Simulation summary

At the RPBE//r2SCAN+rVV10 level, the reaction H* + H* → H2(g) (recombinative desorption) at the two atoms of one dimer (Si-H and Si-H) on H-covered Si(001)-2×1, calculated in a cell of four dimers (periodic surface cell, 1.18 nm²) (remark: r2SCAN+rVV10 missed its lab check on barriers) shows an E_act of 2.53 eV and a reverse barrier from the adsorbed products of 0.67 eV.
At the r2SCAN level, a Ga atom (bonded to 5 O; 3.15 Å from the defect) at interstitial H (charge +1; as a hydroxyl; nearest metals Zn at 2.4 Å, Ga at 2.6 Å, Ga at 2.6 Å, Zn at 2.8 Å and Zn at 2.8 Å) in a-Ga-Zn-O (cation ratio Ga:Zn = 5:1) (remark: such values missed their lab check; a learned potential made the glass) shows a ⁷¹Ga C_Q of -16.0 MHz and a quadrupolar asymmetry parameter η_Q of 0.49.
At the optB88-vdW//rev-vdW-DF2 level, PF3 adsorbed on Rh(111) already carrying 6.0 Cl adatoms per square nanometre (cell cross-section 1.01 nm^2) (remark: the same calculation in rev-vdW-DF2 missed its lab check on clean surfaces) shows an adsorption energy ΔE_ads (exothermic negative) of -1.68 eV and a change in adsorbate binding energy from the clean surface (positive = weakened, negative = strengthened) of 0.13 eV.
At the LC-ωPBE-D3(BJ)/SMD//B3LYP-D4 with no outer waters level, the aqueous conversion of [LaCl2(H2O)7]⁺ (capped square antiprismatic, singlet) to [LaCl2(H2O)6]⁺ (dodecahedral, singlet) (water gained or lost referenced to the liquid) (remark: not checked against measurements) shows a standard Gibbs energy difference (products − reactants) at 25 °C of -5.6 kJ/mol.
According to PBEsol + non-self-consistent spin-orbit coupling, a free-standing 4.98 nm thick (111) film of Pt (Fm-3m) (22 atomic layers) has a Fermi-level DOS per atom of 1.77 states/(eV atom).
According to HSE06//r2SCAN+rVV10, initially bare wurtzite ZnO(10-10), after adsorbing 1.5 HF per nm² (1.34 nm² cell) has an E_HOMO of the slab (vs. vacuum level) of -7.35 eV and a CBM of the slab vs. vacuum of -4.77 eV.
According to rev-vdW-DF2//r2SCAN+rVV10, the reaction Ru(dmbd)(CO)3 → Ru(dmbd)(CO)2* + CO* (Ru(dmbd)(CO)3 = tricarbonyl(2,3-dimethylbutadiene)ruthenium) at a full inhibitor layer of butanethiol (bound by BuSH → C4H9S* + ½ H2; 6.1 per nm²), less one molecule per cell, on bare Cu(111) (1.48 nm² cell) (remark: not checked against measurements; the inhibitors move aside, over an unknown barrier) has a reaction energy from the separated reactants to the adsorbed products of 1.11 eV.
According to PBEsol on rescaled r2SCAN geometries, a free-standing 0.68 nm thick (110) film of MoSi2 (I4/mmm) (3 atomic layers, with 5.6 N atoms/nm² adsorbed in an ordered layer on the top face) (remark: this method missed its lab check on elements' work functions) has an average work function of the top and bottom surfaces of 4.69 eV.